Calculated properties

Compound & Symmetry & Case & Theory & Remark & Theoretical energy gap [eV] & lab value \\
\hline
ordered Al$_{0.25}$In$_{0.75}$O & Amm2, orthorhombic & - & HISS & - & 2.98 & - \\
MoVP & P-62m & - & HISS & - & 0.00 & - \\
Ag$_2$SiS$_3$ & Cmc2$_1$, orthorhombic & - & SCAN0 & - & 3.28 & - \\
VMo$_3$S$_2$Se$_6$ & P3m1, trigonal & - & MS-PBEl & doubtful: the gap is so narrow that the bands may be crossed or inverted & 0.06 & - \\
Pt$_5$InP & P4/mmm, tetragonal & - & N12-SX & - & 0.00 & - \\
ZrSn$_2$CuN & P4/mmm, tetragonal & - & HSE06 & - & 0.00 & - \\
CaSc$_2$Cu$_3$ & P4/mmm, tetragonal & - & HSE12s & - & 0.00 & - \\
Li$_6$BiSb & Pmmn, orthorhombic & superlattice period 2 + 2 & GW (G0W0 from PBEsol) & - & 1.05 & - \\
ordered Sr$_{0.5}$Ca$_{0.5}$I$_2$ & P2/m, monoclinic & under biaxial strain of -1% in the (100) plane & LDA & - & 3.48 & - \\
ordered PbS$_{0.5}$Se$_{0.25}$Te$_{0.25}$ & I$\bar{4}$2m, tetragonal & - & HSE06 & - & 0.77 & - \\
ordered In$_{0.25}$Al$_{0.75}$N & Pm, monoclinic & - & LDA & - & 2.28 & - \\
K$_3$MoO$_3$F$_3$ & R3, rhombohedral & - & PBE0-1/3 & - & 7.15 & - \\
Cs$_2$Mg$_2$SbBi & P4mm, tetragonal & - & RS-DDH & - & 1.29 & - \\
InSbGeTe$_4$ & R3m, rhombohedral & under biaxial strain of +1% in the (0001) plane & HSE06 & - & 0.49 & - \\
Pt$_2$AuAg$_3$ & P4/mmm, tetragonal & pressurized to 3 GPa & r²SCAN & - & 0.00 & - \\
SrAl2C2 & P-3m1 & - & HSE06 & - & 1.13 & - \\
anti-ReO3 Cu$_3$N & - & +2.25% equibiaxial strain in (001), other strain components zero & LAK & - & 0.75 & unstrained Cu3N (Pm-3m): band gap = 1.75 eV \\
MoRu3Si2 & P4/mmm & - & rSCAN & - & 0.00 & - \\
BaGa3In & I4mm & - & PBEsol & - & 0.00 & - \\
ZrAuAg & I4mm, tetragonal & - & r2SCAN+SOC & - & 0.00 & - \\
Al$_2$CO & R$\bar{3}$m, rhombohedral & under biaxial strain of +1% in the (11$\bar{2}$0) plane & r²SCAN & - & 1.06 & - \\
Na$_2$CdCl$_4$ & Cmmm, orthorhombic & - & r2SCANh & - & 5.36 & - \\
Ga$_4$Al$_3$As$_3$Sb$_4$ & R3m, rhombohedral & at the lattice parameters of Ga$_4$Al$_3$P$_3$Sb$_4$ & HSEsol & - & 0.40 & - \\
CaZrIr & P4/nmm, tetragonal & - & HSE06 & - & 0.00 & - \\